Simulation summary

| crystal | space group | case | theory | WF [eV] |
|---|---|---|---|---|
| TaNbP₂(010) slab | Cm, monoclinic | t_film = 6.7 Å | DFT (PBE) | 4.78 |